formula  symmetry  theory  calculated band gap [eV]
GaAlAsN  R3m, No. 160  DFT (r2SCAN)  0.0